{"formula": "WCu5", "sg": "#182", "xc": "rSCAN", "remark": "doubtful: it includes the strain energy of another functional's geometry", "heat of formation [eV/atom]": 0.37}